First-principles data

vanadium nickel phosphide VNi<sub>3</sub>P<sub>3</sub> in Pmmn, no. 59 by r2SCAN+rVV10 -> magnetic moment 0.00 μB per atom